Simulation summary

- amorphous SiO2 with 4.1 OH/nm², reaction O-H* + Y(MeCp)3 → O-Y(MeCp)2* + MeCpH (Y(MeCp)3 = tris(methylcyclopentadienyl)yttrium) at a full inhibitor layer of (dimethylamino)trimethylsilane (bound by SiMe3(NMe2) + H* → SiC3H9* + C2H7N; 2.8 per nm²), lateral cell area 1.45 nm², under 10 Pa of gas: transition-state theory on rev-vdW-DF2//r2SCAN+rVV10 (remark: not checked against measurements; a spectator ligand has slipped on or left its metal; one patch of a glass that a learned potential made; the slab has a lower form; with estimated vibrations) E_a(from adsorbed state, 250 °C) in the Arrhenius rate law 3.25 eV, log10 of the surface reaction rate constant relative to the adsorbed state, k in s⁻¹, T = 250 °C -19.7, decadic logarithm of the reaction probability per incident molecule at 250 °C -32.4
- bare NiSi(010) slab cut from the Pnma cell with b as its shortest edge, reaction MoCl5 → MoCl4* + Cl* at a full inhibitor layer of (dimethylamino)trimethylsilane (bound by SiMe3(NMe2) → SiC5H14N* + ½ H2; 0.9 per nm²), lateral cell area 1.13 nm², under 10 Pa of gas: transition-state theory on r2SCAN+rVV10 (remark: not checked against measurements; an unconfirmed saddle; the slab has a lower form; with estimated vibrations) E_a(from adsorbed state, 400 °C) in the Arrhenius rate law 0.56 eV, log10 of the prefactor of the reaction from the adsorbed state in s⁻¹ at 400 °C 13.2, log10 of the surface reaction rate constant relative to the adsorbed state, k in s⁻¹, T = 400 °C 9.0, base-10 logarithm of the per-site forward rate in s⁻¹ at 400 °C, assuming no reverse reaction 4.1
- bare copper(111), reaction [C2H3O2]* + Ru(PhEt)(Et-chd) → [C2H3O2]Ru(PhEt)* + Et-chd (Ru(PhEt)(Et-chd) = (1-ethyl-1,4-cyclohexadiene)(ethylbenzene)ruthenium) at a full inhibitor layer of acetic acid (bound by AcOH → C2H3O2* + ½ H2; 6.7 per nm²), less one molecule per cell,, lateral cell area 1.48 nm², under 10 Pa of gas: transition-state theory on optB88-vdW//r2SCAN+rVV10 (remark: not checked against measurements; from a constrained structure, not a true saddle; the products lie above the transition state; with estimated vibrations) E_a(from adsorbed state, 250 °C) in the Arrhenius rate law 1.27 eV, log10 of the surface reaction rate constant relative to the adsorbed state, k in s⁻¹, T = 250 °C 3.7, decadic logarithm of the reaction probability per incident molecule at 250 °C -13.8
- bare Ru(0001), reaction [C4H9S]* + TiI4 → I* + [C4H9S]TiI3 at a full inhibitor layer of butanethiol (bound by BuSH → C4H9S* + ½ H2; 5.7 per nm²), less one molecule per cell,, 1.57 nm² cell, gas at 10 Pa: transition-state theory on rev-vdW-DF2//r2SCAN+rVV10 (remark: not checked against measurements; from a constrained structure, not a true saddle; the adsorbed precursor is ionized, so this holds only at about one per cell; the products lie above the transition state; the top may be a constrained point on the way into the layer; with estimated vibrations) E_a(from adsorbed state, 400 °C) in the Arrhenius rate law 1.11 eV, log10 of the surface reaction rate constant relative to the adsorbed state, k in s⁻¹, T = 400 °C 4.4
- TiN(100) (clean surface), reaction C3H7Cl2Si* + H2 → C3H8Cl2Si + H* at a full inhibitor layer of trichloro(propyl)silane (bound by Si(nPr)Cl3 → SiC3H7Cl2* + Cl*; 1.7 per nm²), lateral cell area 1.78 nm², under 10 Pa of gas: transition-state theory on rev-vdW-DF2//r2SCAN+rVV10 (remark: r2SCAN+rVV10 missed its lab check on layers' densities and losses) E_a(from adsorbed state, 250 °C) in the Arrhenius rate law 1.21 eV, log10 of the surface reaction rate constant relative to the adsorbed state, k in s⁻¹, T = 250 °C 0.6, decadic logarithm of the reverse reaction rate constant, k in s⁻¹, at 250 °C 9.3, Arrhenius activation energy for desorption of the gaseous product at 250 °C 1.24 eV, log10 of the desorption rate constant of the gaseous product in s⁻¹ at 250 °C 5.6, decadic logarithm of the reaction probability per incident molecule at 250 °C -16.1
- bare Mo(110), reaction Mo(CO)6 → Mo(CO)6* (between the inhibitors) at a full inhibitor layer of C6H6 (bound by C6H6 → C6H5* + ½ H2; 2.6 per nm²), 1.54 nm² cell, gas at 10 Pa: transition-state theory on r2SCAN+rVV10 (remark: not checked against measurements; from a constrained structure, not a true saddle; the inhibitors move aside, over an unknown barrier; the top is only an upper limit; the top may be a constrained point on the way into the layer; with estimated vibrations) E_a(from adsorbed state, 250 °C) in the Arrhenius rate law 0.67 eV, log10 of the prefactor of the reaction from the adsorbed state in s⁻¹ at 250 °C 9.4, log10 of the surface reaction rate constant relative to the adsorbed state, k in s⁻¹, T = 250 °C 2.9, decadic logarithm of the reverse reaction rate constant, k in s⁻¹, at 250 °C -15.7, decadic logarithm of the reaction probability per incident molecule at 250 °C -9.2
- Si(100)-(2×1), with one H on each dimer atom, carrying the product of Si-H* + Ru(C6H6)(chd) → Si-Ru(C6H6)(chd·H)*, reaction Ru(C6H6)(chd·H)* + H2 → Ru(chd·H)(H2)* + C6H6 (with the co-reactant's H-H bond parted), lateral cell area 1.18 nm², under 10 Pa of gas: transition-state theory on rev-vdW-DF2//r2SCAN+rVV10 (remark: not checked against measurements; a higher saddle may lie on the way; a lower path may exist; with estimated vibrations) E_a(from adsorbed state, 250 °C) in the Arrhenius rate law 0.93 eV, log10 of the surface reaction rate constant relative to the adsorbed state, k in s⁻¹, T = 250 °C 2.4, decadic logarithm of the reaction probability per incident molecule at 250 °C -10.0
- bare iridium(111), reaction HfCl4 → HfCl3* + Cl* at a full inhibitor layer of aniline (bound by aniline → aniline*; 1.3 per nm²), less one molecule per cell,, lateral cell area 1.59 nm², under 10 Pa of gas: transition-state theory on r2SCAN+rVV10 (remark: not checked against measurements; with estimated vibrations) E_a(from adsorbed state, 250 °C) in the Arrhenius rate law 0.54 eV, log10 of the prefactor of the reaction from the adsorbed state in s⁻¹ at 250 °C 13.1, log10 of the surface reaction rate constant relative to the adsorbed state, k in s⁻¹, T = 250 °C 7.9, decadic logarithm of the reverse reaction rate constant, k in s⁻¹, at 250 °C 10.2, base-10 logarithm of the per-site forward rate in s⁻¹ at 250 °C, assuming no reverse reaction 4.1
- W native oxide, modeled as a-WO3 with 4.1 OH/nm², reaction O-H* + Si(nPr)(OMe)3 → O-Si(nPr)(OMe)2* + MeOH (Si(nPr)(OMe)3 = trimethoxy(propyl)silane), lateral cell area 1.46 nm², under 10 Pa of gas: transition-state theory on r2SCAN+rVV10 (remark: this method missed its lab check on sticking probabilities; a higher saddle may lie on the way; an approximate top, which may be no true saddle; one patch of a glass that a learned potential made; with estimated vibrations) E_a(from adsorbed state, 250 °C) in the Arrhenius rate law 0.74 eV, log10 of the prefactor of the reaction from the adsorbed state in s⁻¹ at 250 °C 11.2, log10 of the surface reaction rate constant relative to the adsorbed state, k in s⁻¹, T = 250 °C 4.1, decadic logarithm of the reverse reaction rate constant, k in s⁻¹, at 250 °C -0.1, decadic logarithm of the reaction probability per incident molecule at 250 °C -4.7
- amorphous HfO2 with 6.7 OH per nm², reaction [C5H7O2]* + Hf(MeCp)2Me2 → Me* + [C5H7O2]Hf(MeCp)2Me* (Hf(MeCp)2Me2 = dimethylbis(methylcyclopentadienyl)hafnium) at a full inhibitor layer of acetylacetone (enol) (bound by Hacac + OH* → C5H7O2* + H2O; 3.3 per nm²), 1.19 nm² cell, gas at 10 Pa: transition-state theory on r2SCAN+rVV10 (remark: not checked against measurements; from a constrained structure, not a true saddle; one patch of a glass that a learned potential made; with estimated vibrations) E_a(from adsorbed state, 250 °C) in the Arrhenius rate law 2.91 eV, log10 of the prefactor of the reaction from the adsorbed state in s⁻¹ at 250 °C 11.3, log10 of the surface reaction rate constant relative to the adsorbed state, k in s⁻¹, T = 250 °C -16.7, decadic logarithm of the reaction probability per incident molecule at 250 °C -29.4
- amorphous MoO3 with 4.1 OH per nm² (a model of molybdenum's native oxide), carrying the product of O-H* + Ru(C6H6)(chd) → O-Ru(C6H6)(chd·H)*, reaction Ru(C6H6)(chd·H)* + H2 → Ru(chd·H)(H2)* + C6H6, 1.46 nm² cell, gas at 10 Pa: transition-state theory on HSE06-D3(BJ)//r2SCAN+rVV10 (remark: not checked against measurements; a lower path may exist; from a constrained structure, not a true saddle; its electronic state is in doubt; one patch of a glass that a learned potential made; the precursor's own reaction is doubtful; with estimated vibrations) E_a(from adsorbed state, 250 °C) in the Arrhenius rate law 1.71 eV, log10 of the surface reaction rate constant relative to the adsorbed state, k in s⁻¹, T = 250 °C -5.1, decadic logarithm of the reaction probability per incident molecule at 250 °C -18.1
- bare tungsten(110), reaction ZrCp(NMe2)3 → C11H22N3Zr* + H* (by C-H scission; ZrCp(NMe2)3 = (cyclopentadienyl)tris(dimethylamido)zirconium) at a full inhibitor layer of (dimethylamino)trimethylsilane (bound by SiMe3(NMe2) → SiC5H14N* + ½ H2; 2.0 per nm²), less one molecule per cell,, lateral cell area 1.48 nm², under 10 Pa of gas: transition-state theory on optB88-vdW//r2SCAN+rVV10 (remark: not checked against measurements; an unconfirmed saddle; with estimated vibrations) E_a(from adsorbed state, 250 °C) in the Arrhenius rate law 0.45 eV, log10 of the surface reaction rate constant relative to the adsorbed state, k in s⁻¹, T = 250 °C 8.7, decadic logarithm of the reverse reaction rate constant, k in s⁻¹, at 250 °C 6.0, decadic logarithm of the reaction probability per incident molecule at 250 °C 0.0
- hydroxylated hexagonal La2O3(0001) (10.0 OH/nm²), reaction Ru(tmm)(CO)3 → RuC7H6O3* (in which the surface's O-H bond parts; Ru(tmm)(CO)3 = tricarbonyl(trimethylenemethane)ruthenium) at a full inhibitor layer of aniline (bound by aniline + OH* → C6H6N* + H2O; 3.3 per nm²), less one molecule per cell,, lateral cell area 1.20 nm², under 10 Pa of gas: transition-state theory on rev-vdW-DF2//r2SCAN+rVV10 (remark: not checked against measurements; the slab has a lower form; the surface has many forms, and lower ones may exist; with estimated vibrations) E_a(from adsorbed state, 250 °C) in the Arrhenius rate law 0.93 eV, log10 of the surface reaction rate constant relative to the adsorbed state, k in s⁻¹, T = 250 °C 3.4, base-10 logarithm of the per-site forward rate in s⁻¹ at 250 °C, assuming no reverse reaction -4.9
- bare amorphous Al2O3 surface, reaction Ru(PhEt)(Et-chd) → Ru(PhEt)* + Et-chd (Ru(PhEt)(Et-chd) = (1-ethyl-1,4-cyclohexadiene)(ethylbenzene)ruthenium), lateral cell area 1.11 nm², under 10 Pa of gas: transition-state theory on HSE06-D3(BJ)//r2SCAN+rVV10 (remark: r2SCAN+rVV10 missed its lab check on sticking probabilities; a higher saddle may lie on the way; a lower path may exist; crowded by its periodic images; includes a rearrangement of the surface; one patch of a glass that a learned potential made; the saddle may be that of another motion) E_a(from adsorbed state, 250 °C) in the Arrhenius rate law 1.77 eV, log10 of the surface reaction rate constant relative to the adsorbed state, k in s⁻¹, T = 250 °C -1.3
- clean c-TaN(100), distorted, reaction hexyne → C6H9* + H* (by C-H scission, on the surface's metal atoms; hexyne = 3-hexyne), lateral cell area 1.54 nm², under 10 Pa of gas: transition-state theory on rev-vdW-DF2//r2SCAN+rVV10 (remark: this method missed its lab check on sticking probabilities; a structure isn't fully relaxed; its electronic state is in doubt; the ideal slab's distortion is peculiar to this cell) E_a(from adsorbed state, 250 °C) in the Arrhenius rate law 1.03 eV, log10 of the surface reaction rate constant relative to the adsorbed state, k in s⁻¹, T = 250 °C 2.0, decadic logarithm of the reverse reaction rate constant, k in s⁻¹, at 250 °C -1.8, decadic logarithm of the reaction probability per incident molecule at 250 °C 0.0
- 4H-SiC(0001) with 1 ML of OH (one atop each surface Si), reaction Mo(PhEt)2 → Mo(PhEt)* + PhEt (Mo(PhEt)2 = bis(ethylbenzene)molybdenum), lateral cell area 0.98 nm², under 10 Pa of gas: transition-state theory on rev-vdW-DF2//r2SCAN+rVV10 (remark: this method missed its lab check on sticking probabilities; a lower path may exist; an electron probably moves on adsorption; crowded by its periodic images; on the hexagonally stacked one of this polytype's two terraces; the path was followed in a higher electronic state; the saddle covers only part of the step; the saddle may be that of another motion) E_a(from adsorbed state, 250 °C) in the Arrhenius rate law 2.36 eV, log10 of the surface reaction rate constant relative to the adsorbed state, k in s⁻¹, T = 250 °C -9.4